{"formula": "BiGeSbSe4", "sg": "R3m", "xc": "derived from perturbation theory for the dielectric response (r2SCAN)", "highest principal index of refraction": 5.05, "average Born effective charge of Ge [e]": 5.28}
{"formula": "Ba2IrTaO6", "sg": "Fm-3m", "xc": "derived from perturbation theory for the dielectric response (r2SCAN)", "highest principal index of refraction": 2.45, "largest principal value of Z*(Ta) [e]": 8.30}
{"formula": "PdPS", "sg": "Pbcn", "xc": "derived from perturbation theory for the dielectric response (r2SCAN)", "highest principal index of refraction": 3.78, "average Born effective charge of Pd [e]": -0.73}
{"formula": "V2O5", "sg": "C2/m", "xc": "derived from perturbation theory for the dielectric response (r2SCAN)", "highest principal index of refraction": 2.48, "largest principal value of Z*(V) [e]": 6.87}